Calculated properties

r2SCAN on r2SCAN+rVV10 geometries gives a substrate-free ZrO2 film with a thickness of 6 cation layers, cut parallel to the (111) plane of the polar Pca21 crystal (P_s ∥ c, OH⁻-covered positive face and H⁺-covered negative face (1 each), 2 La on Zr and 1 V_O per 46 Å² cell, dopants in the surface cation layer under the H⁺) (remark: not checked against measurements; includes a lasting rearrangement of the host; sensitive to the arrangement of H) a ΔE_vac(doped) − ΔE_vac(undoped) with ΔE_vac taken as positive minus negative polar face of 0.59 eV.
r2SCAN+rVV10 gives a substrate-free Hf0.5Zr0.5O2 film with a thickness of 6 cation layers, cut parallel to the (111) plane of the polar Pca21 crystal (polar axis c, Hf and Zr in alternate planes, with 1 × (OH⁻ added on the positive face and H⁺ added on the negative face), doped with 2 Y for Hf and 1 O vacancy per 45 Å² cell, dopants in the outermost cation layer at the polarization's positive face) (remark: not checked against measurements; includes a lasting rearrangement of the host; sensitive to the arrangement of H) a ΔE_vac(doped) − ΔE_vac(undoped) with ΔE_vac taken as positive minus negative polar face of -0.91 eV.